Calculated properties

Crystal & Space group & Functional & Atomic volume [Å³/atom] \\
\hline
MoRh4Pt7 & P-1 & r2SCAN & 15 \\